Simulation summary

Calculations on Se on Si's site next to Zn on Si's site in diamond cubic Si (space group Fd-3m) (charge +1, spin 1/2, about Cs symmetry, nucleus: Si with 4 Si at 2.35 to 2.37 Å, 2.35 Å from the atom with the most spin, mean of 2 alike) with hybrid DFT (HSE06) (remark: probably depends on the cell's size; the isotropic part lacks core polarization) yield an isotropic ²⁹Si hyperfine coupling a of -5.43 MHz and an axial ²⁹Si hyperfine coupling b (A∥ = a + 2b) of -5.26 MHz.
With DD-PBE0 on HSE06 geometries, we obtain for the W_Si defect in beta-carborundum (3C polytype, charge +1, spin 1/2, about D2d symmetry, nucleus: Si with 4 C at 1.88 to 1.89 Å, 5.34 Å from the atom with the most spin, mean of 8 alike) (remark: the isotropic part lacks core polarization) an isotropic ²⁹Si hyperfine coupling a of -1.95 MHz and an axial ²⁹Si hyperfine coupling b (A∥ = a + 2b) of -0.10 MHz.